formula & case & method & remark & result \\
\hline
β-Si3N4(10-10) with 4.5 NH2 and 4.5 NH per nm² & etch step (*N)3SiF + HF(g) → (*N)2SiF2 + *NH (HF breaking the Si-N back bond, with a neighbouring group of the surface as the proton's relay), 1.32 nm² cell & r2SCAN+rVV10 & - & zero-point correction to the activation barrier (from the adsorbed state) -0.06 eV; zero-point correction to the transition-state energy (relative to the separated reactants) -0.01 eV; zero-point correction to the adsorption energy before reaction 0.06 eV; zero-point correction to the reaction energy (from the separated reactants to the product) 0.12 eV \\
α-cristobalite SiO$_2$(101) slab with 4.9 surface NH$_2$ sites per nm² & reaction N-H* + SiH2(NEt2)2 → N-SiH2(NEt2)* + HNEt2 (first ligand exchange), cell area 1.63 nm² & r2SCAN+rVV10 & the surface is metastable, as it has a lower form & zero-point correction to the activation barrier (from the adsorbed state) -0.05 eV; zero-point correction to the transition-state energy (relative to the separated reactants) -0.03 eV; zero-point correction to the adsorption energy before reaction 0.01 eV; zero-point correction to the reaction energy (from the separated reactants to the separated products) 0.01 eV \\
Ge(111) with one Br on each top Ge atom & etch step (*Ge)2GeBr2 + H2O(g) → (*Ge)GeBr2(OH) + *GeH (H2O breaking the Ge-Ge back bond; once the site has reacted with 1 Br2), 1.25 nm² supercell & r2SCAN+rVV10 & an adsorbed atom starts beneath the surface; includes the strain of a crowded layer; other bonds change too; the saddle covers only a later part of the step & zero-point correction to the activation barrier (from the start of the path) -0.13 eV; zero-point correction to the transition-state energy (relative to the separated reactants) -0.09 eV \\
hydroxylated monoclinic HfO2(-111), with 2.3 terminal OH and 2.3 bridging OH per nm² & reaction O-H* + GeBr4 → O-GeBr3* + HBr (first ligand exchange), 1.31 nm² cell & r2SCAN+rVV10 & other bonds change too & zero-point correction to the activation barrier (from an intermediate) -0.11 eV; zero-point correction to the transition-state energy (relative to the separated reactants) 0.02 eV; zero-point correction to the adsorption energy before reaction 0.02 eV; zero-point correction to the reaction energy (from the separated reactants to the separated products) -0.12 eV \\
otherwise clean InAs(001)-β2(2×4) & reaction AsH2C(CH3)3(g) + Cl* → AsHC(CH3)3* + HCl(g) (exchange with a surface group; the molecule's H atom bonds to the surface group's Cl atom, and the rest of the molecule stays on the surface) at a surface In atom at the trench's edge, a neighbouring As bears H, 2.96 nm² cell & r2SCAN+rVV10 & the saddle may be that of another motion & zero-point correction to the activation barrier (from the adsorbed state) -0.05 eV; zero-point correction to the transition-state energy (relative to the separated reactants) -0.04 eV \\
fluorinated α-Al$_2$O$_3$ (0001) surface with an F coverage of 10.2 nm⁻² & ligand transfer F* + AlCl2(CH3) → Cl* + AlFCl(CH3), which hands Cl to a top Al atom (originally bonded to 2 O and 2 F), 1.37 nm² supercell & r2SCAN+rVV10 & the starting site has a lower form & zero-point correction to the activation barrier (from the adsorbed state) -0.01 eV; zero-point correction to the transition-state energy (relative to the separated reactants) 0.03 eV; zero-point correction to the adsorption energy before reaction 0.03 eV; zero-point correction to the reaction energy (from the separated reactants to the separated products) 0.00 eV \\